- trigonal SrGe2, (11-20) face, 4.1 Å thick: r2SCAN meta-GGA surface formation energy 0.67 J m-2
- Ga3N2As (space group I-4m2, no. 119), (1 0 0) face, 7.0 Å thick: PET-OMat-S (machine-learned potential) surface formation energy 0.69 J m-2
- Nb5TaN6 (space group P-62m, no. 189), (10-10) face, 4.4 Å thick: r2SCAN meta-GGA surface formation energy 3.21 J m-2
- TiHfSe4 (space group Pc, no. 7), (0 1 0) face, 12.9 Å thick: WC (remark: doubtful: it includes the strain energy of another functional's geometry) surface formation energy 0.99 J m-2
- Sc2Pt3Si2 (space group Pbam), (010) surface, 8.7 Å film: DFT (PBE) (remark: doubtful: it includes the strain energy of another functional's geometry) surface formation energy 1.89 J m-2
- Ti2SeS (space group Imm2, no. 44), (1 0 0) face, 8.4 Å thick: DFT (PBE) surface formation energy 1.34 J m-2
- O3-type CrNaS2 (space group R-3m, no. 166), (11-20) face, 7.1 Å thick: SevenNet-l3i5 (machine-learned potential) surface formation energy 0.61 J m-2
- CdSiN2 (space group R3m, no. 160), (11-20) face, 9.4 Å thick: DFT (PBE) (remark: doubtful: it includes the strain energy of another functional's geometry) surface formation energy 0.10 J m-2
- Au2Cs2Br3Cl3 (space group Fmm2, no. 42), (1 1 0) face, 16.1 Å thick: DFT-LDA (remark: doubtful: it includes the strain energy of another functional's geometry) surface formation energy 0.16 J m-2
- TiO2 (space group Pnma, no. 62), (0 1 0) face, 7.5 Å thick: DFT (PBE) surface formation energy 0.35 J m-2 [experiment: TiO2 (rutile, P42/mnm): mean surface energy 2.2 J/m² (anhydrous surface)]
- wurtzite InAs (space group P63mc), (10-10) surface, 14.9 Å film: DFT-LDA (remark: doubtful: it includes the strain energy of another functional's geometry) surface formation energy 0.56 J m-2 [experiment: InAs (F-43m): surface energy 0.43 J/m² (single crystal, (110) face, indentation)]
- TaMgN2 (space group P4/mmm, no. 123), (1 1 0) face, 4.4 Å thick: r2SCAN meta-GGA surface formation energy 1.29 J m-2
- Ge3C (space group P3m1, no. 156), (11-20) face, 7.1 Å thick: PET-OMAD-S (machine-learned potential) surface formation energy 0.55 J m-2
- Sc2InN3 (space group P21/m), (100) surface, 11.1 Å film: PET-MAD-S 1.6+D3(BJ) (machine-learned potential) surface formation energy 3.01 J m-2
- In2GaAl2As5 (space group R3m), (11-20) surface, 4.1 Å film: AM05 (remark: doubtful: it includes the strain energy of another functional's geometry) surface formation energy 0.49 J m-2
- Sn4GeSeTe4 (space group R3m, no. 160), (11-20) face, 8.7 Å thick: r2SCAN meta-GGA surface formation energy 0.21 J m-2
- vacancy-ordered double perovskite SnCs2I6, (1 1 1) face, 20.9 Å thick: LAK (remark: doubtful: it includes the strain energy of another functional's geometry) surface formation energy 0.09 J m-2
- TiP (space group P63/mmc), (11-20) surface, 3.5 Å film: DFT-LDA (remark: doubtful: it includes the strain energy of another functional's geometry) surface formation energy 1.63 J m-2
- monoclinic CoAs2, (0 1 0) face, 8.7 Å thick: DFT (PBE) (remark: doubtful: it includes the strain energy of another functional's geometry) surface formation energy 1.28 J m-2
- Ni2Fe3 (space group R-3m, no. 166), (0001) face, 12.1 Å thick: EAM (force field) surface formation energy 1.86 J m-2
- TiZrCS (space group R3m, no. 160), (11-20) face, 10.0 Å thick: PET-MAD-S 1.6 (machine-learned potential) surface formation energy 2.24 J m-2
- Ni3N (space group P6_322, no. 182), (11-20) face, 6.9 Å thick: MACE-MPA-0 (machine-learned potential) surface formation energy 2.13 J m-2
- Al2GaP2As (space group Imm2, no. 44), (0 1 0) face, 17.8 Å thick: DFT (PBEsol) (remark: doubtful: it includes the strain energy of another functional's geometry) surface formation energy 1.01 J m-2
- GaAlSb2 (space group P-4m2), (100) surface, 10.9 Å film: DFT (PBEsol) surface formation energy 0.61 J m-2
- Al5GaN6 (space group P31m, no. 157), (10-10) face, 4.7 Å thick: DFT (PBE) surface formation energy 2.28 J m-2
- hexagonal MoP, (11-20) face, 8.0 Å thick: DFT (PBE) (remark: doubtful: it includes the strain energy of another functional's geometry) surface formation energy 2.50 J m-2
- NiAs-type ZrTe, (11-20) face, 5.5 Å thick: DFT-LDA (remark: doubtful: it includes the strain energy of another functional's geometry) surface formation energy 1.19 J m-2
- tetragonal GaAgS2, (1 1 0) face, 6.0 Å thick: PET-OMAD-S+D3(BJ) (machine-learned potential) surface formation energy 0.70 J m-2
- theta-CuGa2 (space group P4/mmm), (001) surface, 5.8 Å film: PW91 (remark: doubtful: it includes the strain energy of another functional's geometry) surface formation energy 0.79 J m-2
- beta-SnF2 (space group P2_12_12_1, no. 19), (0 0 1) face, 12.4 Å thick: DFT (PBEsol) (remark: doubtful: the cells may differ in a second way, such as a distortion that only some of them made, so their differences needn't come from the stated change) surface formation energy 0.15 J m-2
- orthorhombic GaLaO3, (1 0 0) face, 5.5 Å thick: DFT (PBE) (remark: doubtful: it includes the strain energy of another functional's geometry) surface formation energy 0.87 J m-2
- 2H delafossite CuGaO2, (10-10) face, 10.5 Å thick: SevenNet-0 (machine-learned potential) surface formation energy 0.59 J m-2